Calculated properties

Crystal, Symmetry, Theory, Smallest first-neighbour distance of lutetium [angstrom], First-shell Lu bond distance (max.) [angstrom]
Cr₂Lu₂C₃, No. 12, DFT (r2SCAN), 2.369, 2.540
LaLuCu2O5, Cm, DFT (r2SCAN), 2.216, 2.625